DFT results

With GGA-PBEsol, we obtain for a Pb_{Al} center in tetragonal MgZnAl4S8 [I-4m2, #119] (1 in 8) a substitution energy of 3.05 eV. Calculations on Bi substituting for Te in Be4Te3Se [P-43m] (1 in 12) with MACE-MPA-0 (machine-learned potential) yield a substitution energy of 2.33 eV. With GGA-PBEsol, we obtain for a Ti_{Nb} center in AlB2-type NbB2 [P6/mmm, #191] (1 in 8) a substitution energy of -1.14 eV. With GGA-PBEsol, we obtain for S substituting for Cl in a sheet of Ge4P2BrCl (1 in 4) a substitution energy of 1.21 eV. Calculations on an Al_{Hg} center in monoclinic Hg2ZnTe3 [C2, #5] (1 in 8) with PET-MAD-S 1.6+D3(BJ) (machine-learned potential) yield a substitution energy of -0.15 eV. Calculations on a P_{Se} center in trigonal Mo2S2SeTe [P3m1, #156] (1 in 4) with PBE+D3(BJ) yield a substitution energy of 1.14 eV. With PET-OMat-S (machine-learned potential), we obtain for Ga substituting for Ge in Y2Ti2GeSi [P4mm] (1 in 4) a substitution energy of 0.88 eV. Calculations on a S_{P} center in cubic BP (1 in 27) with r²SCAN (remark: doubtful) yield a substitution energy of 1.86 eV. Calculations on an O_{C} center (site 2 of 3) in rhombohedral Ti8C5 [R-3m, #166] (1 in 10) with GGA-PBEsol yield a substitution energy of -4.15 eV. With MACE-MPA-0+D3(BJ) (machine-learned potential), we obtain for an Al_{Ga} center in trigonal In3GaSe2S2 [P3m1, #156] (under -3% of biaxial strain in the (0001) plane, 1 in 4) a substitution energy of -0.20 eV. Calculations on an Y_{Zr} center (site 3 of 3) in orthorhombic Hf3Zr2Sn [Pmm2, #25] (1 in 8) with GGA-PBE (remark: doubtful: it includes the strain energy of another functional's geometry) yield a substitution energy of 0.52 eV. With LDA, we obtain for a Br_{Te} center in tetragonal LiSbTe2 [P-42_1m, #113] (1 in 16) (remark: doubtful: it includes the strain energy of another functional's geometry) a substitution energy of -1.05 eV.